DFT results

At the r2SCAN+rVV10 level, PdThTe₂ (P3m1) shows a band centre from the valence band top (filled shells, Te 5s) of -11.00 eV, an electrons per atom (filled shells, Te 5p) of 4.3 and a band centre from the valence band top (filled shells, Te 5p) of -2.51 eV.

According to r2SCAN+rVV10, BaNpS₃ (Pnma) has a band centre from the valence band top (filled shells, S 3p) of -2.16 eV.

At the r2SCAN+rVV10 level, Ba₂Cu₂ThTe₅ (C2/m) shows a band centre from the valence band top (filled shells, Th 5f) of -1.67 eV, an electrons per atom (filled shells, Te 5s) of 1.8, a band centre from the valence band top (filled shells, Te 5s) of -10.92 eV, an electrons per atom (filled shells, Te 5p) of 4.9 and a band centre from the valence band top (filled shells, Te 5p) of -2.55 eV.

According to r2SCAN+rVV10, AgCuGa₂Te₂Se₂ (C2) has a band centre from the valence band top (filled shells, Se 4p) of -3.56 eV.

At the r2SCAN+rVV10 level, Pb(SH)Br (C2/m) shows a band centre from the valence band top (filled shells, S 3p) of -2.17 eV, an electrons per atom (filled shells, Br 4p) of 5.4 and a band centre from the valence band top (filled shells, Br 4p) of -1.68 eV.

According to r2SCAN+rVV10, Li₂AgLaI₆ (R3) has a band centre from the valence band top (filled shells, I 5p) of -1.68 eV.

According to r2SCAN+rVV10, Cs₃Tl₃SrBr₈ (R-3m) has a band centre from the valence band top (filled shells, Br 4p) of -1.29 eV.

At the r2SCAN+rVV10 level, Fr₂AgInCl₆ (Fm-3m) shows a band centre from the valence band top (filled shells, Cl 3p) of -2.13 eV.

According to r2SCAN+rVV10, RbPuTe4 (P4/nbm) has a band centre from the valence band top (filled shells, Te 5s) of -10.72 eV, an electrons per atom (filled shells, Te 5p) of 4.3 and a band centre from the valence band top (filled shells, Te 5p) of -2.27 eV.

At the r2SCAN+rVV10 level, K₄Pu₃TiSe₈ (R-3m) shows a band centre from the valence band top (filled shells, Ti 3d) of -1.98 eV, an electrons per atom (filled shells, Se 4p) of 4.7 and a band centre from the valence band top (filled shells, Se 4p) of -2.69 eV.

According to r2SCAN+rVV10, BaGd₂Cl₈ (C2/m) has a band centre from the valence band top (filled shells, Cl 3p) of -1.78 eV.

At the r2SCAN+rVV10 level, Rb₂CaPbBi₂ (Ibam) shows a band centre from the valence band top (filled shells, Bi 6s) of -10.52 eV, an electrons per atom (filled shells, Bi 6p) of 4.3 and a band centre from the valence band top (filled shells, Bi 6p) of -1.83 eV.

At the r2SCAN+rVV10 level, Rb₂Au₂P₂S₆ (C2/m) shows a band centre from the valence band top (filled shells, S 3p) of -2.58 eV.

At the r2SCAN+rVV10 level, Ba₂ZrTe₄ (P2₁/m) shows a band centre from the valence band top (filled shells, Te 5p) of -1.60 eV.

At the r2SCAN+U+rVV10 level, TlMn₂SbCl₈ (C2/m) shows a band centre from the valence band top (filled shells, Sb 5s) of -7.64 eV, an electrons per atom (filled shells, Sb 5p) of 1.9, an electrons per atom (filled shells, Cl 3p) of 5.5 and a band centre from the valence band top (filled shells, Cl 3p) of -2.46 eV.

According to r2SCAN+U, Rb3PuBr6 (P21/c) has a band centre from the valence band top (filled shells, Br 4p) of -1.89 eV.